β-Si₃N₄ (P6₃/m), vanadium dopant on a silicon site, in its lowest form at each charge by r²SCAN (remark: not checked against measurements) -> (0/1+) thermodynamic transition level above the valence band edge 0.94 eV, pressure dependence of the (+1/0) level above E_V, d(E_T − E_V)/dP 11 meV/GPa, shift per unit pressure of the (+1/0) trap depth measured from the conduction band edge, E_C − E_T 3 meV/GPa
interstitial Zr inside the layer in free-standing monolayer 1T-ZrSe2 by dielectric-dependent range-separated hybrid r2SCAN (remark: a shallow level, mostly set by the cell's size; depends on the cell's size; such values missed their lab check) -> (1+/2+) thermodynamic transition level above the valence band edge 1.08 eV, (1+/2+) thermodynamic transition level below the conduction band edge 0.74 eV, Fermi-level position of the +2/+1 charge-state transition, with the vacuum level as zero -5.42 eV
4H-SiC, point defect F_{C}, on the quasi-cubic site of C, net spin 0 μB at charge +1 and 1 μB at charge 0 by HISS (remark: this method missed its lab check) -> (0/1+) thermodynamic transition level above the valence band edge 3.26 eV, (0/1+) thermodynamic transition level below the conduction band edge 0.42 eV
Ta_Mo in free-standing monolayer 2H-MoTe₂ by r2SCAN+rVV10 with spin–orbit coupling (remark: such values missed their lab check) -> (1-/0) thermodynamic transition level above the valence band edge 0.32 eV, (1-/0) thermodynamic transition level below the conduction band edge 0.72 eV, Fermi-level position of the 0/-1 charge-state transition, with the vacuum level as zero -4.63 eV
V-for-Mo substitution in 2% biaxially tensile-strained freestanding monolayer 2H-MoS₂ by HSE (remark: such values missed their lab check) -> (1-/0) thermodynamic transition level above the valence band edge 0.71 eV, (1-/0) thermodynamic transition level below the conduction band edge 1.05 eV, Fermi-level position of the 0/-1 charge-state transition, with the vacuum level as zero -5.57 eV
α-GeSe (Pnma), interstitial H by r2SCAN+rVV10 with HSE06 band edges -> (1-/1+) thermodynamic transition level above the valence band edge 0.88 eV, (1-/1+) thermodynamic transition level below the conduction band edge 0.48 eV
C (Fd3̄m), point defect Li_{C} by r2SCAN with HSE06 band edges (remark: the host's gap may be too narrow) -> (0/1+) thermodynamic transition level above the valence band edge 1.10 eV, (0/1+) thermodynamic transition level below the conduction band edge 4.20 eV, (1-/0) thermodynamic transition level above the valence band edge 2.51 eV, (1-/0) thermodynamic transition level below the conduction band edge 2.79 eV
vanadium substituent on the S sublattice of unsupported monolayer 2H-WS₂ by rev-vdW-DF2 (remark: such values missed their lab check) -> (0/1+) thermodynamic transition level above the valence band edge 0.15 eV, (0/1+) thermodynamic transition level below the conduction band edge 1.72 eV, Fermi-level position of the +1/0 charge-state transition, with the vacuum level as zero -5.78 eV, (1-/0) thermodynamic transition level above the valence band edge 1.72 eV, (1-/0) thermodynamic transition level below the conduction band edge 0.15 eV, Fermi-level position of the 0/-1 charge-state transition, with the vacuum level as zero -4.21 eV
free-standing 2H-MoSe₂ monolayer containing Mo_Se next to V_Se in the opposite Se sublayer by dielectric-dependent range-separated hybrid r2SCAN (remark: such values missed their lab check) -> (0/1+) thermodynamic transition level above the valence band edge 0.67 eV, (0/1+) thermodynamic transition level below the conduction band edge 1.77 eV, Fermi-level position of the +1/0 charge-state transition, with the vacuum level as zero -5.32 eV, (1-/0) thermodynamic transition level above the valence band edge 1.77 eV, (1-/0) thermodynamic transition level below the conduction band edge 0.67 eV, Fermi-level position of the 0/-1 charge-state transition, with the vacuum level as zero -4.22 eV
wurtzite InN (P63mc), O on N's site by r2SCAN with HSE06 band edges + a hydrogenic model with r2SCAN's band mass (remark: an unsure finite-size correction; this method missed its lab check) -> (0/1+) thermodynamic transition level above the valence band edge 0.67 eV, (0/1+) thermodynamic transition level below the conduction band edge 0.01 eV
monoclinic HfO₂, point defect N_{O}, in its lowest form at each charge by DD-r2SCAN (remark: its two charges lie on unlike sites or axes; not checked against measurements) -> (1-/2+) thermodynamic transition level above the valence band edge 2.14 eV, pressure dependence of the (+2/-1) level above E_V, d(E_T − E_V)/dP 2 meV/GPa, shift per unit pressure of the (+2/-1) trap depth measured from the conduction band edge, E_C − E_T 6 meV/GPa
Si, nearest-neighbor Ga_{Si}–Al_{Si} pair, in its lowest form at each charge by HSE (remark: the pair may not be bound) -> (2-/1-) thermodynamic transition level above the valence band edge 0.96 eV, pressure dependence of the (-1/-2) level above E_V, d(E_T − E_V)/dP -4 meV/GPa, shift per unit pressure of the (-1/-2) trap depth measured from the conduction band edge, E_C − E_T -14 meV/GPa
sinoite (Si₂ON₂), point defect Alᵢ by G0W0@r2SCAN + r2SCAN relaxation energies (remark: a lower state may be missing; the guest may have taken a host atom's site; the host's gap may be too narrow; the carriers probably lie mostly on the host's atoms; not converged with the cell's size; not checked against measurements) -> (0/1+) thermodynamic transition level above the valence band edge 4.42 eV, (1-/0) thermodynamic transition level above the valence band edge 5.08 eV, (2-/1-) thermodynamic transition level above the valence band edge 6.08 eV
fluorite CaF₂, point defect As_{Ca} by G0W0@r2SCAN + r2SCAN relaxation energies (remark: an unsure finite-size correction; a charge may not be stable; the host's gap may be too narrow; not converged with the cell's size; not checked against measurements) -> (3-/2-) thermodynamic transition level above the valence band edge 9.01 eV
tetragonal PbTiO3 (P4mm), F on O's site, on the 1b site with 1 Ti neighbours at a mean 1.76 Å by r2SCAN with HSE06 band edges + a polaron self-interaction correction (remark: the host's gap is unsure; this method missed its lab check) -> (0/1+) thermodynamic transition level above the valence band edge 2.52 eV, (0/1+) thermodynamic transition level below the conduction band edge 0.54 eV
MgO, point defect Ptᵢ by G0W0@r2SCAN + r2SCAN relaxation energies (remark: a lower state may be missing; spin-orbit coupling matters here, and is left out; less sure for a partly filled d or f shell; the host's gap may be too narrow; not converged with the cell's size; not checked against measurements) -> (0/1+) thermodynamic transition level above the valence band edge 3.30 eV
La_i in amorphous Al₂O₃, mean over cells' lowest sites by r²SCAN (remark: not checked against measurements; a learned potential made the glass; charge or spin leaves the guest in some cells; a charge between them is left out, as it didn't stay on the guest) -> (1+/3+) thermodynamic transition level above the valence band edge 3.15 eV
rhombohedral YOF (R3̄m), point defect P_{O} by DD-RSH-CAM (remark: the host's gap may be too wide; this method missed its lab check) -> (1+/3+) thermodynamic transition level above the valence band edge 4.29 eV, (1+/3+) thermodynamic transition level below the conduction band edge 4.23 eV, (1-/1+) thermodynamic transition level above the valence band edge 4.59 eV, (1-/1+) thermodynamic transition level below the conduction band edge 3.94 eV
HfZrO₄ (Pc), point defect Ge_{Hf}, an ordered alloy, in its lowest form at each charge by HSE (remark: not checked against measurements) -> (2-/0) thermodynamic transition level above the valence band edge 3.91 eV, pressure dependence of the (0/-2) level above E_V, d(E_T − E_V)/dP 33 meV/GPa, shift per unit pressure of the (0/-2) trap depth measured from the conduction band edge, E_C − E_T -22 meV/GPa
GaP, nearest-neighbor Va_{Ga}–O_{P} pair, in its lowest form at each charge by r²SCAN (remark: not checked against measurements) -> (2-/1-) thermodynamic transition level above the valence band edge 0.63 eV, pressure dependence of the (-1/-2) level above E_V, d(E_T − E_V)/dP -8 meV/GPa, shift per unit pressure of the (-1/-2) trap depth measured from the conduction band edge, E_C − E_T -12 meV/GPa
2% biaxially tensile-strained free-standing ML 2H-WSe₂ containing one W_Se defect by dielectric-dependent range-separated hybrid r2SCAN (remark: such values missed their lab check) -> (1+/2+) thermodynamic transition level above the valence band edge -0.12 eV, (1+/2+) thermodynamic transition level below the conduction band edge 2.40 eV, Fermi-level position of the +2/+1 charge-state transition, with the vacuum level as zero -5.96 eV, (0/1+) thermodynamic transition level above the valence band edge 0.85 eV, (0/1+) thermodynamic transition level below the conduction band edge 1.44 eV, Fermi-level position of the +1/0 charge-state transition, with the vacuum level as zero -5.00 eV
zinc-blende GeSi (F4̄3m), point defect Se_{Ge} by HSE -> (1+/2+) thermodynamic transition level above the valence band edge 0.42 eV, (1+/2+) thermodynamic transition level below the conduction band edge 0.68 eV, (0/1+) thermodynamic transition level above the valence band edge 0.78 eV, (0/1+) thermodynamic transition level below the conduction band edge 0.31 eV
AlN, point defect Cᵢ, in its lowest form at each charge by DD-r2SCAN (remark: not checked against measurements) -> (1+/2+) thermodynamic transition level above the valence band edge 2.55 eV, pressure dependence of the (+2/+1) level above E_V, d(E_T − E_V)/dP 4 meV/GPa, shift per unit pressure of the (+2/+1) trap depth measured from the conduction band edge, E_C − E_T 40 meV/GPa
cubic BN, point defect Hᵢ by DD-RSH-CAM (remark: not checked against measurements) -> (1-/1+) thermodynamic transition level above the valence band edge 4.44 eV, (1-/1+) thermodynamic transition level below the conduction band edge 2.10 eV